Simulation summary

## KYHf₃CN₄ (R3m, no. 160), (112̄0) surface
r2SCAN meta-GGA results
E_surf: 2.34 J/m^2

## C7N (R3m), (0001) surface
r2SCAN meta-GGA results
E_surf: 0.07 J/m^2

## Cs₂Rb₈Cr₁₁Te₁₆ (Cm, no. 8), (021) surface
r2SCAN meta-GGA results
E_surf: 0.20 J/m^2

## MgAgAs (F-43m), (311) surface
r2SCAN meta-GGA results
remark: perhaps lowered by a distortion
E_surf: 0.49 J/m^2